Simulation summary

SrCa4CdSe6 (space group C2/m)
functional: GGA-PBEsol
static dielectric constant: 16.2